Relaxed structures from a DFT study of SiH3SiH2SiH2 adsorbed on Si-terminated NiSi2(111) precovered with 5.2 CH2CHCH2 per nm²

They can include metastable forms and reference structures, such as a clean host or a free molecule. Learned potentials proposed many of the starting structures, and made any amorphous part.

A slab (C18H30Ni36Si72), relaxed in rev-vdW-DF2 with the first 54 atoms held:
156
Lattice="11.5344 0 0 -5.7672 9.9891 0 0 0 32.5" pbc="T T F"
Si 0 2.22 6
Si 3.845 2.22 6
Si 7.69 2.22 6
Si -1.922 5.55 6
Si 1.922 5.55 6
Si 5.767 5.55 6
Si -3.845 8.879 6
Si 0 8.879 6
Si 3.845 8.879 6
Ni 1.922 1.11 6.785
Ni 5.767 1.11 6.785
Ni 9.612 1.11 6.785
Ni 0 4.44 6.785
Ni 3.845 4.44 6.785
Ni 7.69 4.44 6.785
Ni -1.922 7.769 6.785
Ni 1.922 7.769 6.785
Ni 5.767 7.769 6.785
Si 0 0 7.57
Si 3.845 0 7.57
Si 7.69 0 7.57
Si -1.922 3.33 7.57
Si 1.922 3.33 7.57
Si 5.767 3.33 7.57
Si -3.845 6.659 7.57
Si 0 6.659 7.57
Si 3.845 6.659 7.57
Si 1.922 1.11 9.139
Si 5.767 1.11 9.139
Si 9.612 1.11 9.139
Si 0 4.44 9.139
Si 3.845 4.44 9.139
Si 7.69 4.44 9.139
Si -1.922 7.769 9.139
Si 1.922 7.769 9.139
Si 5.767 7.769 9.139
Ni 0 0 9.924
Ni 3.845 0 9.924
Ni 7.69 0 9.924
Ni -1.922 3.33 9.924
Ni 1.922 3.33 9.924
Ni 5.767 3.33 9.924
Ni -3.845 6.659 9.924
Ni 0 6.659 9.924
Ni 3.845 6.659 9.924
Si 0 2.22 10.709
Si 3.845 2.22 10.709
Si 7.69 2.22 10.709
Si -1.922 5.55 10.709
Si 1.922 5.55 10.709
Si 5.767 5.55 10.709
Si -3.845 8.879 10.709
Si 0 8.879 10.709
Si 3.845 8.879 10.709
Si -1.889 3.332 12.302
Si 1.933 3.309 12.284
Si 5.812 3.313 12.28
Si -3.819 6.663 12.289
Si 0.024 6.665 12.291
Si 3.867 6.652 12.288
Si -5.743 9.974 12.299
Si -1.887 9.962 12.279
Si 1.965 9.982 12.3
Ni 3.876 2.195 12.997
Ni 1.938 5.534 13.03
Ni 5.794 5.535 13.016
Ni -1.899 5.58 13.039
Ni -3.807 8.874 13.04
Ni 3.878 8.852 13.041
Ni 0.025 2.201 13.066
Ni 7.734 2.219 13.054
Ni 0.043 8.875 13.057
Si 3.867 4.417 13.727
Si 1.954 1.086 13.824
Si 5.806 1.112 13.814
Si 9.639 1.075 13.84
Si -0.006 4.44 13.788
Si 7.731 4.444 13.829
Si 1.959 7.749 13.845
Si 5.815 7.761 13.844
Si -1.894 7.782 13.895
Si 3.908 2.216 15.383
Si 5.789 5.516 15.4
Si 0.015 2.165 15.537
Si 7.781 2.226 15.516
Si 1.942 5.478 15.466
Si -1.922 5.622 15.519
Si -3.785 8.837 15.505
Si 3.911 8.791 15.526
Si 0.117 8.891 15.475
Ni -0.026 4.399 16.02
Ni 3.872 4.401 15.959
Ni 9.646 1.003 16.093
Ni 1.985 1.122 16.072
Ni 5.843 1.141 16.078
Ni 7.727 4.474 16.091
Ni 1.987 7.68 16.111
Ni 5.848 7.698 16.107
Ni -1.792 7.862 16.195
Si 3.893 0.118 16.834
Si 1.951 3.344 16.894
Si 9.611 3.308 16.949
Si 5.795 3.362 16.882
Si 0.065 6.581 16.884
Si 3.924 6.561 16.928
Si -5.683 9.921 16.943
Si 1.953 9.918 16.983
Si 7.066 6.207 17.566
C -1.855 7.592 18.29
C -0.693 6.66 18.627
H 0.285 9.524 18.629
H 8.371 2.336 18.734
C 5.696 3.909 18.716
C 4.387 6.157 18.748
C -3.24 7.147 18.711
H -1.642 8.573 18.745
C 0.459 0.211 18.822
C 9.365 2.811 18.824
C 1.621 3.609 18.784
C 5.756 5.449 18.832
C 1.34 9.792 18.832
H 0.401 1.308 18.907
H 0.561 3.312 18.878
H -1.027 5.653 18.914
H 10.075 2 19.035
H 1.624 4.698 18.974
H -3.841 8.031 18.976
H -4.248 9.946 18.98
H 4.791 3.498 19.187
H 6.56 3.458 19.233
H 3.593 5.564 19.232
H 7.074 0.801 19.301
H 4.447 7.125 19.27
H 2.143 7.798 19.305
H -0.035 7.041 19.423
H 2.743 1.858 19.549
H -3.175 6.543 19.638
H 4.269 9.709 19.704
C 2.445 2.884 19.798
H 6.174 5.689 19.831
C 1.928 8.777 19.75
C 5.346 9.564 19.832
C -2.187 3.792 19.937
H 8.569 4.56 19.893
C 5.771 8.854 20.884
C 2.814 3.394 20.978
C -1.357 3.774 20.987
H -0.572 3.019 21.088
H -4.701 8.685 21.076
C 2.153 8.964 21.055
H 2.545 4.413 21.27
H 1.959 9.925 21.539
H 5.064 8.425 21.597
H 3.402 2.813 21.691
H 2.547 8.163 21.684
H -1.432 4.517 21.782
